Calculated properties

B2 CoFe, (001) in-plane biaxial strain of +2% by PBE -> minimum optical phonon frequency ω_min at the Γ point (imaginary modes negative) 231.3 cm⁻¹
wurtzite InN in P63mc by GFN1-xTB (tight binding) -> minimum optical phonon frequency ω_min at the Γ point (imaginary modes negative) 67.90 cm⁻¹
Rh3Pb2Te2 in R-3m by MACE-MPA-0 (machine-learned potential) -> minimum optical phonon frequency ω_min at the Γ point (imaginary modes negative) -29.19 cm⁻¹
Bi2S3 in R-3m by r²SCAN+rVV10 -> minimum optical phonon frequency ω_min at the Γ point (imaginary modes negative) 41.29 cm⁻¹
Al1 Rh2 Ti1 in P4/mmm, #123 by PBE -> minimum optical phonon frequency ω_min at the Γ point (imaginary modes negative) 106.2 cm⁻¹
niccolite (NiAs) by PET-MAD-S 1.6 (machine-learned potential) -> minimum optical phonon frequency ω_min at the Γ point (imaginary modes negative) 113.6 cm⁻¹
B2 RuAl, (001) in-plane biaxial strain of -1.2% by PBE -> minimum optical phonon frequency ω_min at the Γ point (imaginary modes negative) 312.2 cm⁻¹
Al4 As2 N1 P1 in I-4, #82 by MACE-MPA-0+D3(BJ) (machine-learned potential) -> minimum optical phonon frequency ω_min at the Γ point (imaginary modes negative) 112.5 cm⁻¹
ordered Ge0.5Sn0.5N in R-3m, #166 by SevenNet-l3i5 (machine-learned potential) -> minimum optical phonon frequency ω_min at the Γ point (imaginary modes negative) -107.9 cm⁻¹
gaspéite (NiCO3) by MACE-MPA-0 (machine-learned potential) -> minimum optical phonon frequency ω_min at the Γ point (imaginary modes negative) 206.2 cm⁻¹
Au3 In1 O2 in R-3m, #166 by SevenNet-0 (machine-learned potential) (remark: doubtful: it relaxed to a cell whose proportions differ from the given one's by over 8%) -> minimum optical phonon frequency ω_min at the Γ point (imaginary modes negative) -86.45 cm⁻¹
Hf3InN4 in Pm-3m by PET-OMat-S (machine-learned potential) -> minimum optical phonon frequency ω_min at the Γ point (imaginary modes negative) 121.2 cm⁻¹
Hf1 S1 Se1 in C2/m, #12, sheared by +1.5% between the [010] and [001] axes by optB88-vdW -> minimum optical phonon frequency ω_min at the Γ point (imaginary modes negative) 51.72 cm⁻¹
As4 Ge3 in P31c, #159 by MACE-MPA-0 (machine-learned potential) -> minimum optical phonon frequency ω_min at the Γ point (imaginary modes negative) 27.63 cm⁻¹
SiGe in R-3m, +1% biaxial strain in the (0001) plane by PBEsol -> minimum optical phonon frequency ω_min at the Γ point (imaginary modes negative) 73.07 cm⁻¹
ordered AlP0.25Sb0.75 in P-4m2, #115 by PBEsol -> minimum optical phonon frequency ω_min at the Γ point (imaginary modes negative) 54.16 cm⁻¹
coesite (SiO2), ε_biax = -4.5% in the (001) plane, all other strains zero by non-SCC DFTB (tight binding) -> minimum optical phonon frequency ω_min at the Γ point (imaginary modes negative) 86.31 cm⁻¹
Al1 As1 Bi1 P1 in Pmm2, #25 by SevenNet-0 (machine-learned potential) -> minimum optical phonon frequency ω_min at the Γ point (imaginary modes negative) 60.47 cm⁻¹
ordered In0.5Al0.5Sb in P-4m2, #115 by revPBE -> minimum optical phonon frequency ω_min at the Γ point (imaginary modes negative) 51.47 cm⁻¹
Co1 Mn1 Ni6 in P4/mmm, #123 by PET-OMat-S (machine-learned potential) -> minimum optical phonon frequency ω_min at the Γ point (imaginary modes negative) 151.7 cm⁻¹
As1 B1 O4 in I-4, #82, keeping the BPO4 lattice by PBEsol -> minimum optical phonon frequency ω_min at the Γ point (imaginary modes negative) 225.1 cm⁻¹, orientationally averaged electronic relative permittivity ε_r,∞ 3.219, n_avg (long-wavelength limit, mean over directions) 1.794, birefringence (n_e − n_o) 0.020 [experimental value: unstrained As1 B1 O4 (tetragonal, I-4): refractive index 1.68 (at 589 nm)]
Y2O2Te in I4/mmm by r2SCAN -> minimum optical phonon frequency ω_min at the Γ point (imaginary modes negative) 66.39 cm⁻¹
ordered Sc0.5In0.5N in R-3m, #166, uniaxial [1-100] strain of -1.2% by PBE -> minimum optical phonon frequency ω_min at the Γ point (imaginary modes negative) 121.7 cm⁻¹, orientationally averaged electronic relative permittivity ε_r,∞ 9.187
CoAgAl2 in P4/mmm, +1% uniaxial strain along [001] by PBEsol -> minimum optical phonon frequency ω_min at the Γ point (imaginary modes negative) 87.97 cm⁻¹
CaPb3 in Pm-3m by PBEsol -> minimum optical phonon frequency ω_min at the Γ point (imaginary modes negative) 42.71 cm⁻¹
Cu2 Fe1 Sn1 in Amm2, #38 by SevenNet-0 (machine-learned potential) -> minimum optical phonon frequency ω_min at the Γ point (imaginary modes negative) 71.45 cm⁻¹
O2 Rh1, two-dimensional (2D) nanosheet, in-plane strain: -2%, biaxial by PBEsol -> minimum optical phonon frequency ω_min at the Γ point (imaginary modes negative) 477.7 cm⁻¹
Ba2 O7 Ta2 in Fd-3m, #227 by PBE -> minimum optical phonon frequency ω_min at the Γ point (imaginary modes negative) -62.35 cm⁻¹, birefringence (n_e − n_o) 0.000
InGa3Te4 in P3m1 by PET-OMat-S+D3(BJ) (machine-learned potential) -> minimum optical phonon frequency ω_min at the Γ point (imaginary modes negative) 20.83 cm⁻¹
CdZn3O4 in Amm2 by PBEsol -> minimum optical phonon frequency ω_min at the Γ point (imaginary modes negative) 33.48 cm⁻¹
ordered Si0.125Ge0.875 in P3m1, #156 by PET-OMAD-S (machine-learned potential) -> minimum optical phonon frequency ω_min at the Γ point (imaginary modes negative) 49.46 cm⁻¹
Cu1 Hg2 Sn1 in Fm-3m, #225 by PET-OMat-S (machine-learned potential) -> minimum optical phonon frequency ω_min at the Γ point (imaginary modes negative) -56.11 cm⁻¹